First-principles data

DFT-PBEsol run on Ga6P2As3Sb (space group Pmm2), neutral P interstitial, 24-atom cell, from the pure elements finished: ΔE_f = 2.52 eV
MACE-MPA-0 (machine-learned potential) run on CoNi2AgAl4 (space group P4/mmm), neutral Al-on-Co antisite, 32-atom cell, from the pure elements finished: ΔE_f = 2.42 eV
DFT-r2SCAN run on Mg2Pb5S7 (space group #12), neutral sulfur self-interstitial, vs. pure elements, 42 atoms/cell finished: ΔE_f = 1.64 eV
BEEF-vdW run on Pd7InBi2Te2 (space group #139), neutral indium antisite on the tellurium site, vs. pure elements, 24 atoms/cell (remark: doubtful: it includes the strain energy of another functional's geometry) finished: ΔE_f = -0.07 eV
DFT-PBEsol run on V4W3Mn (space group #123), neutral vacant tungsten site (8-fold site), vs. pure elements, 32 atoms/cell finished: ΔE_f = 3.77 eV
MS-PBEl run on GeSi11C2 (space group #8), neutral vacant carbon site (site 1 of 2), vs. pure elements, 28 atoms/cell (remark: doubtful: it includes the strain energy of another functional's geometry) finished: ΔE_f = 1.11 eV
DFT-r2SCAN run on ScNi2Au (space group #123), neutral vacant scandium site, vs. pure elements, 32 atoms/cell finished: ΔE_f = 3.48 eV
DFT-PBEsol run on VOF3 (vanadium trifluoride oxide), neutral vacant oxygen site in a sheet, vs. pure elements, 40 atoms/cell finished: ΔE_f = 2.92 eV
DFT-r2SCAN run on RbScHgBr6 (space group #149), neutral interstitial hydrogen atom, vs. pure elements, 27 atoms/cell (remark: doubtful: a missing or small moment may come from starting with too little spin, or none) finished: ΔE_f = 1.62 eV
BEEF-vdW run on CdZnSeTe (space group #1), neutral vacant tellurium site (site 1 of 4), vs. pure elements, 32 atoms/cell (remark: doubtful: it includes the strain energy of another functional's geometry) finished: ΔE_f = 1.94 eV
DFT-PBEsol run on Ta3Pd7Au2 (space group #139), neutral vacant tantalum site (next to 12 Pd), vs. pure elements, 24 atoms/cell finished: ΔE_f = 3.59 eV
DFT-r2SCAN run on Ac2MnNiO6 (space group #12), neutral vacant nickel site, vs. pure elements, 40 atoms/cell finished: ΔE_f = 3.79 eV
PET-OMAD-S (machine-learned potential) run on Ir3Ni (space group #47), neutral vacant nickel site, 32-atom supercell, Ir-rich conditions finished: ΔE_f = 1.65 eV
PBEsol+D3(BJ) run on Cd2HgTe3 (space group #156), neutral vacant cadmium site (site 4 of 4), vs. pure elements, 36 atoms/cell (remark: doubtful: it includes the strain energy of another functional's geometry) finished: ΔE_f = 2.54 eV
DFT-PBEsol run on Cd6HgS3Te4 (space group #160), neutral vacant sulfur site (site 3 of 3), vs. pure elements, 42 atoms/cell finished: ΔE_f = 2.56 eV
r2SCAN+rVV10 run on IrAu2Zn5 (space group C2/m), neutral Au vacancy, 32-atom cell, from the pure elements finished: ΔE_f = 0.54 eV
SevenNet-l3i5 (machine-learned potential) run on Ba2ZrRuO6 (space group #225), neutral zirconium antisite on the barium site, vs. pure elements, 30 atoms/cell finished: ΔE_f = 0.87 eV
DFT-r2SCAN run on RhCo2Ni (space group #99), neutral vacant rhodium site, vs. pure elements, 32 atoms/cell finished: ΔE_f = 1.25 eV
DFT-r2SCAN run on Ca6InO8 (space group Fm-3m), neutral Ca interstitial, 30-atom cell, from the pure elements finished: ΔE_f = -8.74 eV
DFT (LDA) run on Zr6NO2 (space group #58), neutral nitrogen self-interstitial, vs. pure elements, 36 atoms/cell (remark: doubtful: it includes the strain energy of another functional's geometry) finished: ΔE_f = -4.22 eV
DFT-HSE06 run on InAl3PAs3 (space group #156), neutral aluminum antisite on the indium site, vs. pure elements, 32 atoms/cell (remark: doubtful: it includes the strain energy of another functional's geometry) finished: ΔE_f = -0.83 eV
DFT-PBEsol run on Fe3Co4 (space group #160), neutral vacant cobalt site (next to 4 Co and 4 Fe), 28-atom supercell, Co-rich conditions finished: ΔE_f = 1.68 eV
SevenNet-0 (machine-learned potential) run on CoPtSe4, neutral Co vacancy in a sheet, 36-atom cell, from the pure elements finished: ΔE_f = 1.60 eV
DFT-HSE06 run on ScRuPtSn (space group I-4m2), neutral Ru-on-Sc antisite, 32-atom cell, from the pure elements (remark: doubtful: it includes the strain energy of another functional's geometry) finished: ΔE_f = 3.23 eV